{"compound": "ZrNiCuSi₂(100) surface", "space_group": "#119", "system": "d_slab = 5.6 Å", "method": "r2SCAN+rVV10", "vacuum work function [eV]": 4.67}
{"compound": "HfTi₂N(100) surface", "space_group": "#65", "system": "d_slab = 11.4 Å", "method": "mBEEF", "vacuum work function [eV]": 4.28}
{"compound": "Mn₄AlC₂As(11-20) surface", "space_group": "#187", "system": "d_slab = 7.3 Å", "method": "r2SCAN meta-GGA", "remark": "doubtful", "vacuum work function [eV]": 4.39}
{"compound": "NbFeNi2", "space_group": "I4/mmm", "system": "(100) surface, 3.6 Å film", "method": "r2SCAN meta-GGA", "vacuum work function [eV]": 4.24}
{"compound": "Ba₃Pd₂Zn₄(110) surface", "space_group": "#12", "system": "d_slab = 8.3 Å", "method": "DFT (PBEsol)", "vacuum work function [eV]": 2.89}
{"compound": "ZrIrPtZn", "space_group": "I-4m2", "system": "(100) surface, 10.2 Å film", "method": "BLYP", "vacuum work function [eV]": 3.31}
{"compound": "ZrTiTe₃(100) surface", "space_group": "#11", "system": "d_slab = 13.5 Å", "method": "DFT (PBEsol)", "vacuum work function [eV]": 4.84}
{"compound": "SrIrIn₂(001) surface", "space_group": "#63", "system": "d_slab = 4.0 Å", "method": "HSE06 hybrid DFT", "vacuum work function [eV]": 3.36}
{"compound": "SrMgPd", "space_group": "Pnma", "system": "(100) surface, 7.5 Å film", "method": "HSE06 hybrid DFT", "vacuum work function [eV]": 3.54}
{"compound": "Y4Ga2N", "system": "(001) film, about 15 Å thick (on the ordered crystal's own axes)", "method": "r2SCAN meta-GGA", "vacuum work function [eV]": 2.83}
{"compound": "Ti₃Pt₅(110) surface", "space_group": "#123", "system": "d_slab = 9.3 Å", "method": "r2SCAN meta-GGA", "vacuum work function [eV]": 4.62}
{"compound": "PdNi₄Cu₄(001) surface", "space_group": "#139", "system": "d_slab = 7.1 Å", "method": "HSE06 hybrid DFT", "vacuum work function [eV]": 4.21}